OsSe2 (Pnnm), (010) surface, 6.0 Å film by PW91 -> electron affinity 4.9 eV